A Zn atom (bonded to 4 O at 1.97 to 2.14 Å) in a-InZnO (In:Zn = 1:3) (pristine structure from quench run 6) was studied in DFT-r2SCAN (remark: such values missed their lab check; a learned potential made the glass), where its ⁶⁷Zn quadrupole coupling constant (C_Q) equals 18.2 MHz and its ηQ equals 0.58.
Within LAK on r2SCAN geometries, a Zn atom (bonded to 4 O; 3.63 Å from the defect) at an O vacancy holding one H (charge -1; as H on metal; the missing O was bonded to 2 Ga and 1 Zn; nearest metals Ga at 1.4 Å, Ga at 1.6 Å, Zn at 1.7 Å, Zn at 3.2 Å and Zn at 3.3 Å) in a-GaZnO (Ga:Zn = 1:5) (remark: such values missed their lab check; a learned potential made the glass; it may ionize in a larger cell; metals trap two of the electrons, and in HSE06 such forms are almost never as stable as charge +1) is found to have a ⁶⁷Zn quadrupole coupling constant (C_Q) of 24.2 MHz.
Within DFT-r2SCAN, a Zn atom (bonded to 4 O; 3.47 Å from the defect) at an O vacancy (charge 0; the missing O was bonded to 2 Ga and 1 Zn; nearest metals Zn at 1.5 Å, Ga at 1.6 Å, Ga at 2.5 Å, Zn at 3.0 Å and Ga at 3.3 Å) in a-GaZnO (Ga:Zn = 1:1) (remark: such values missed their lab check; a learned potential made the glass) is found to have a ⁶⁷Zn quadrupole coupling constant (C_Q) of 10.4 MHz and a ηQ of 0.86.
Within LAK on r2SCAN geometries, a Zn atom (bonded to 4 O; 3.00 Å from the defect) at interstitial H (charge -1; as H on metal; nearest metals Zn at 1.6 Å, Zn at 2.0 Å, Zn at 2.7 Å, Zn at 2.9 Å and Zn at 3.0 Å) in a-GaZnO (Ga:Zn = 1:2) (remark: such values missed their lab check; a learned potential made the glass; usually not the lowest form at this charge; includes a lasting rearrangement of the glass) is found to have a ⁶⁷Zn quadrupole coupling constant (C_Q) of 39.2 MHz.
Within DFT-r2SCAN, a Zn atom (bonded to 4 O; 3.65 Å from the defect) at an O vacancy holding two H (charge +2; as one H on metal and a hydroxyl; the missing O was bonded to 4 Zn; nearest metals Zn at 1.7 Å, Zn at 2.0 Å, Zn at 2.2 Å, Zn at 2.6 Å and In at 3.1 Å) in amorphous In-Zn oxide (In:Zn = 1:5) (remark: such values missed their lab check; a learned potential made the glass; includes a lasting rearrangement of the glass) is found to have a ⁶⁷Zn quadrupole coupling constant (C_Q) of 14.1 MHz and a ηQ of 0.46.